First-principles data

1. thermal ALD of Ir on Ir(111) from IrCp(CO)2, then N2H4, doses: 10 Pa for 2 s then 100 Pa for 10 s, with 5 s purges: a mean-field microkinetic model on rev-vdW-DF2 (worse than guessing on published processes) (remark: this model missed its lab check; the precursor already loosens a ligand as it lands; the model has no sink for the precursor's carbon, so any that stays limits growth; no growth of Ir, with solid C favoured; that may be false, as this functional puts deposition too far uphill) net Ir growth per cycle (200 °C) 0.00 atoms/nm², net Ir growth per cycle (300 °C) 0.00 atoms/nm²
2. thermal atomic layer deposition of IrSi on the silicon-terminated (011) surface of IrSi (lattice parameters b < a < c) from Ir(Me-amd)(CO)₂ followed by SiH₃N(CH₃)₂, doses: 10 Pa for 2 s then 100 Pa for 10 s, with 5 s purges, Me-amd: N,N'-dimethylacetamidinate: a mean-field microkinetic model on rev-vdW-DF2 (worse than guessing on published processes) (remark: this model missed its lab check; growth from the precursor alone may be false; the precursor already loosens a ligand as it lands; the model has no sink for the precursor's carbon, so any that stays limits growth; no growth of IrSi, with solid C favoured; that may be false, as this functional puts deposition too far uphill) net Ir growth per cycle (200 °C) 0.081 atoms/nm², net Si growth per cycle (200 °C) 0.13 atoms/nm²